DFT (r2SCAN) predicts that Nb6AuIn (Pm-3) has a surface energy for the energetically favored orientation and termination of 1.33 J/m² and a WF of the most easily formed facet in its most stable termination of 4.42 eV.
DFT (r2SCAN) gives TlCa2Pb2Te5 (I4/mmm) a surface energy for the energetically favored orientation and termination of 0.19 J/m².
DFT (r2SCAN) gives Mn13Fe3 (P4/mmm) a surface energy for the energetically favored orientation and termination of 1.86 J/m².
DFT (r2SCAN) gives Sc6Cu2O (C2/m) a surface energy for the energetically favored orientation and termination of 1.33 J/m² and a WF of the most easily formed facet in its most stable termination of 3.31 eV.
DFT (r2SCAN) predicts that BiSc3Te2 (Immm) has a surface energy for the energetically favored orientation and termination of 0.38 J/m².
DFT (PBEsol) gives Ti6IrGa (Pm-3) a surface energy for the energetically favored orientation and termination of 2.03 J/m².
DFT (r2SCAN) gives Sc3TaN4 (P6_3/mmc) a surface energy for the energetically favored orientation and termination of 2.03 J/m² and a WF of the most easily formed facet in its most stable termination of 2.92 eV.
DFT (r2SCAN) predicts that Sc4Pt3Ga (R-3m) has a surface energy for the energetically favored orientation and termination of 1.18 J/m² and a WF of the most easily formed facet in its most stable termination of 2.53 eV.
DFT (r2SCAN) predicts that LaZrSb (I4/mmm) has a surface energy for the energetically favored orientation and termination of 0.64 J/m² and a WF of the most easily formed facet in its most stable termination of 2.23 eV.
DFT (r2SCAN) gives MAX-phase Ti2GaC a surface energy for the energetically favored orientation and termination of 1.78 J/m² and a WF of the most easily formed facet in its most stable termination of 4.49 eV.
DFT (r2SCAN) predicts that Ti3C2Sb (P6_3/mmc) has a surface energy for the energetically favored orientation and termination of 0.08 J/m² and a WF of the most easily formed facet in its most stable termination of 4.68 eV.
DFT (r2SCAN) gives LaNi (Cmcm) a surface energy for the energetically favored orientation and termination of 0.59 J/m² and a WF of the most easily formed facet in its most stable termination of 2.32 eV.
r2SCAN+rVV10 predicts that Ta6W5Rh (Immm) has a surface energy for the energetically favored orientation and termination of 2.80 J/m² and a WF of the most easily formed facet in its most stable termination of 4.54 eV.
DFT (r2SCAN) predicts that Sr2Zn3 (Cmcm) has a surface energy for the energetically favored orientation and termination of 0.36 J/m² and a WF of the most easily formed facet in its most stable termination of 2.54 eV.
r2SCAN+rVV10 gives CrB-type SrSi a surface energy for the energetically favored orientation and termination of 0.55 J/m² and a WF of the most easily formed facet in its most stable termination of 1.83 eV.
DFT (r2SCAN) predicts that Ga3Ge (Fm-3m) has a surface energy for the energetically favored orientation and termination of 0.31 J/m² and a WF of the most easily formed facet in its most stable termination of 4.21 eV.
r2SCAN+rVV10 predicts that Sc5SbTe4 (I4/m) has a surface energy for the energetically favored orientation and termination of 0.50 J/m² and a WF of the most easily formed facet in its most stable termination of 3.68 eV.
DFT (r2SCAN) predicts that Sc3SiC (Pm-3m) has a surface energy for the energetically favored orientation and termination of 1.10 J/m² and a WF of the most easily formed facet in its most stable termination of 3.02 eV.
r2SCAN+rVV10 gives La4Se2Cl3 (P-3m1) a surface energy for the energetically favored orientation and termination of 0.11 J/m² and a WF of the most easily formed facet in its most stable termination of 3.68 eV.
r2SCAN+rVV10 predicts that Y2CoRu3 (R-3m) has a surface energy for the energetically favored orientation and termination of 1.69 J/m².
r2SCAN+rVV10 predicts that RhGeTe (Pbca) has a surface energy for the energetically favored orientation and termination of 0.86 J/m².
DFT (r2SCAN) predicts that Ce2Fe12Co5 (R-3m) has a surface energy for the energetically favored orientation and termination of 1.20 J/m² and a WF of the most easily formed facet in its most stable termination of 2.65 eV.
r2SCAN+rVV10 predicts that ScCuGe (P-62m) has a surface energy for the energetically favored orientation and termination of 1.71 J/m².
r2SCAN+rVV10 predicts that Ce3SbAs2 (Immm) has a surface energy for the energetically favored orientation and termination of 0.75 J/m² and a WF of the most easily formed facet in its most stable termination of 3.55 eV.